Calculated properties

formula, case, functional, remark, ¹⁷O quadrupolar coupling constant C_Q [MHz]
amorphous In-Ga-Zn oxide (In:Ga:Zn = 1:3:6), "O atom (bonded to 1 In, 1 Ga and 2 Zn at 2.01 to 2.26 Å), defect-free, quenched sample 2", LAK on r²SCAN geometries, such values missed their lab check; a learned potential made the glass, 2.38